Simulation summary

NH3(ads) → NH2(ads) + H(ads) on acetylacetonate-covered Mo(110) (1.7 ligands/nm²), 1.75 nm² cell, acac: acetylacetonate
functional: RPBE//rev-vdW-DF2
remark: the search may have missed a lower arrangement of the layer; any barrier to entering the layer is left out
saddle-point energy with respect to the gaseous reactant: 0.55 eV